LDA gives Ge4 Si1 (P-1) a computed occupied-unoccupied gap of 0.074 eV.